Computed values

[r²SCAN, against HSE06's band edges] Sc5La3O12 (No. 230), Cu on the Sc site: donor depth below E_c = 3.91 eV, acceptor CTL w.r.t. VBM = 2.05 eV, deepest defect energy level (above the VBM or below the CBM, whichever is closer) = 2.05 eV
[a hydrogen-like model (on r²SCAN's band mass)] SnZrO4 (No. 65), Ag at an interstitial site (remark: a hydrogen-like estimate): donor depth below E_c = 0.02 eV
[r²SCAN+rVV10, against HSE06's band edges] dehydroxylated pyrophyllite (Al2Si4O11) (No. 2), Zn at an interstitial site: donor depth below E_c = 3.00 eV, acceptor CTL w.r.t. VBM = 5.86 eV, deepest defect energy level (above the VBM or below the CBM, whichever is closer) = 3.01 eV
[a hydrogen-like model (on r²SCAN's band mass)] GaZn2O2N (No. 36), Mg at an interstitial site (remark: a hydrogen-like estimate): donor depth below E_c = 0.03 eV, deepest defect energy level (above the VBM or below the CBM, whichever is closer) = 0.11 eV
[r²SCAN, against HSE06's band edges] SiO2 (silicon(IV) oxide) (No. 8), As on the Si site: donor depth below E_c = 3.59 eV, acceptor CTL w.r.t. VBM = 4.19 eV, deepest defect energy level (above the VBM or below the CBM, whichever is closer) = 3.59 eV
[a hydrogen-like model (on r²SCAN's band mass)] zinc-blende aluminum monophosphide (No. 216), Na at an interstitial site (remark: a hydrogen-like estimate): donor depth below E_c = 0.05 eV, deepest defect energy level (above the VBM or below the CBM, whichever is closer) = 0.05 eV
[r²SCAN, against HSE06's band edges] ordered AlSb0.125As0.875 (No. 216), Ni on the Al site: donor depth below E_c = 1.41 eV, acceptor CTL w.r.t. VBM = 0.68 eV, deepest defect energy level (above the VBM or below the CBM, whichever is closer) = 0.68 eV
[r²SCAN, against HSE06's band edges] Si (elemental silicon), Rh on a lattice site: donor depth below E_c = 0.61 eV, acceptor CTL w.r.t. VBM = 0.92 eV, deepest defect energy level (above the VBM or below the CBM, whichever is closer) = 0.54 eV